Task: estimate the PET-MAD-S 1.6 (machine-learned potential) result for Mg5CdSSe5 [P3m1, no. 156] (remark: without LO-TO splitting).
Answer: highest Γ-point phonon frequency 370 cm⁻¹